Calculated properties

O vacancy near the interface of amorphous Al2O3 on bixbyite In2O3(001), layer: amorphous Al2O3, distance from interface 2: 5.1 Å, bonded atoms: 3 Al
functional: HSE
remark: one site in one model; one charge is only metastable; a nearby site is lower; a lower state of another sort isn't counted; the defect moves or rebonds away from this site; a lower structure may be missing; this method missed its lab check
thermodynamic charge transition level ε(+2/+1) above the valence-band maximum of bixbyite In2O3: 4.56 eV
transition level below conduction band of bixbyite In2O3 (+2/+1): -1.96 eV
+2/+1 CTL referenced to the VBM of amorphous Al2O3: 4.30 eV
E_C − E_t (+2/+1, a-Al2O3): 1.13 eV
thermodynamic charge transition level ε(+2/0) above the valence-band maximum of bixbyite In2O3: 4.13 eV
transition level below conduction band of bixbyite In2O3 (+2/0): -1.53 eV